Simulation summary

[r²SCAN+rVV10 with PBEsol's Born charges and ε∞] Ca₅Sn₄O₁₃ (Cmc2₁, orthorhombic) (remark: not checked against measurements): low-frequency dielectric constant (at 0 K) = 14.6